At the r2SCAN shifted to the HSE06 gap level, CuNbO3 in R-3, rhombohedral shows a calculated absorption edge offset above E_g of 0.00 eV, a direct absorption onset at α = 10 μm⁻¹ of 2.53 eV, an optical absorption coefficient for vertical transitions at a wavelength of 589 nm of 0.00 per μm and a theoretical maximum power conversion efficiency of a 0.5 μm thick solar cell from direct absorption of 14.1 %.